Simulation summary

We ran r²SCAN on trigonal Y₃ZnIn₂ (P-3m1, no. 164) (remark: the crystal is unstable) and found that its energy liberated on incorporation of H₂ is 2.40 eV per molecule.